Computed values

crystal, symmetry, case, theory, remark, bond length d of the most stretched Ni–Ni pair at a shear strain of 11.4% [Å], bond length d of the most stretched Ni–Ni pair at a shear strain of 12.2% [Å], bond length d of the most stretched Ni–Ni pair at a shear strain of 14% [Å], bond length d of the most stretched Ni–Ni pair at a shear strain of 17.5% [Å], bond length d of the most stretched Ni–Ni pair at a shear strain of 19.9% [Å], bond length d of the most stretched Ni–Ni pair at a shear strain of 20.6% [Å]
NiGe, Pnma, "MnP prototype, b < a < c setting, pure shear stress on (101) along [010], other strains free to relax", r²SCAN, the structure may change to another form before the highest stress, 3.276, 3.353, 3.452, 3.599, 3.689, 3.715